Calculated properties

Within PET-OMat-S (machine-learned potential), In$_{2}$AlP$_{2}$As (P$\bar{3}$m1) is found to have a heat of formation of -0.10 eV/atom. ScTiAl$_{4}$ (F$\bar{4}$3m) was studied in DFT (PBEsol), where its heat of formation equals -0.40 eV/atom. Ba$_{3}$PtAu$_{2}$As$_{3}$ (R32) was studied in PET-OMat-S (machine-learned potential), where its heat of formation equals -0.93 eV/atom. ordered In$_{0.25}$Ga$_{0.75}$N (P3m1) was studied in PET-MAD-S 1.6 (machine-learned potential), where its heat of formation equals -0.48 eV/atom. rhombohedral Mg4SSeTe2 (R3m) was studied in DFT (PBEsol), where its heat of formation equals -1.02 eV/atom. Within PET-MAD-S 1.6+D3(BJ) (machine-learned potential), Be$_{2}$Zn$_{3}$CdSe$_{4}$Te$_{2}$ (P1) is found to have a heat of formation of -0.72 eV/atom. Within RPA@r2SCAN, TlBiS$_{2}$ (R3m) is found to have a heat of formation of -0.54 eV/atom. Within r2SCAN meta-GGA, CsNO$_{2}$ (Cm) is found to have a heat of formation of -0.99 eV/atom. Measurements on CsNO2 (Pm-3m) find a formation enthalpy of -85 kcal/mol (298 K). V$_{2}$Cu (P2$_{1}$/m) was studied in PET-MAD-S 1.6 (machine-learned potential), where its heat of formation equals 0.04 eV/atom. Cu$_{2}$BiAlOSe$_{3}$ (P1) was studied in r2SCAN+D3(BJ)-ATM, where its heat of formation equals -0.70 eV/atom. B$_{4}$P$_{3}$N (Imm2) was studied in rVV10, where its heat of formation equals -0.20 eV/atom. ordered Ge$_{0.75}$Sn$_{0.25}$ (R3m) was studied in DFT (PBEsol), where its heat of formation equals 0.05 eV/atom. Within DFT (PBEsol), Zn2ZrO4 (C2/m) is found to have a heat of formation of -2.28 eV/atom. Cs$_{4}$Bi$_{3}$SbN$_{4}$ (Cm) was studied in TM (remark: doubtful: it includes the strain energy of another functional's geometry), where its heat of formation equals -0.28 eV/atom. Within DFT-LDA, beta-Y2Si2O7 (C2/m) is found to have a heat of formation of -3.62 eV/atom. Within r2SCAN meta-GGA, Hf$_{4}$GaP (I422) is found to have a heat of formation of -0.82 eV/atom. HfV$_{2}$C$_{2}$ (R$\bar{3}$m) was studied in DFT (PBEsol), where its heat of formation equals -0.61 eV/atom. Within MACE-MPA-0 (machine-learned potential), CuAlSnTe$_{4}$ (I$\bar{4}$) is found to have a heat of formation of -0.28 eV/atom. Within HSE06 hybrid DFT, HfAgCu4 (F-43m) is found to have a heat of formation of -0.11 eV/atom. Within BLYP, K$_{2}$MgGeO$_{4}$ (I$\bar{4}$) (remark: doubtful: it includes the strain energy of another functional's geometry) is found to have a heat of formation of -2.11 eV/atom. Within PBEsol+D3(BJ), Cd3Hg3Se2Te4 (C222) is found to have a heat of formation of -0.18 eV/atom. Within rSCAN, Ga$_{4}$PAs$_{2}$Sb (I$\bar{4}$) (remark: doubtful: it includes the strain energy of another functional's geometry) is found to have a heat of formation of -0.39 eV/atom. Within DFT-LDA, ZrTa3Al2C2 (P3m1) (remark: doubtful: it includes the strain energy of another functional's geometry) is found to have a heat of formation of -0.61 eV/atom. WTi$_{2}$C$_{2}$Si (P6$_{3}$/mmc) was studied in r2SCAN meta-GGA, where its heat of formation equals -0.64 eV/atom. Al7NAs6 (R3) was studied in DFT (PBEsol), where its heat of formation equals -0.50 eV/atom. Zr3Si3N8 (R-3m) was studied in optB86b-vdW, where its heat of formation equals -1.15 eV/atom. Within HSE06 hybrid DFT, Hf$_{4}$ZnP (I422) (remark: doubtful: it includes the strain energy of another functional's geometry) is found to have a heat of formation of -0.65 eV/atom. Within r2SCAN meta-GGA, CaNiRuSi2 (I-4m2) is found to have a heat of formation of -0.73 eV/atom. Sr$_{2}$BeSb$_{2}$ (Cmc2$_{1}$) was studied in DFT-LDA (remark: doubtful: it includes the strain energy of another functional's geometry), where its heat of formation equals -0.71 eV/atom. Within r2SCAN+rVV10, Zr$_{2}$InS (R3m) is found to have a heat of formation of -1.09 eV/atom. Within rVV10, MnZnSe$_{2}$ (P$\bar{4}$m2) is found to have a heat of formation of -0.41 eV/atom. Within HSE06 hybrid DFT, ordered AlP$_{0.8}$Sb$_{0.2}$ (I$\bar{4}$) is found to have a heat of formation of -0.62 eV/atom.